First-principles data

Crystal  Space group  System  Theory  Remark  Result
SnZr3O8  Amm2, orthorhombic  lattice parameters set to CeZr3O8 values  PBEsol  doubtful  orientationally averaged effective hole mass (harmonic average) 1.911 m_e
potarite (PdHg)  P4/mmm  -  optB88-vdW  -  DOS near EF (about ±0.2 eV) 0.256 states/eV per atom; mean Fermi speed 9.943 10⁵ m/s; ħω_p (directional average) 6.758 eV; ωp (basal plane) 6.004 eV; Drude plasma frequency for light polarized along c 8.057 eV; mean ρ0 × λ over crystal directions 12.25 10⁻¹⁶ Ω m²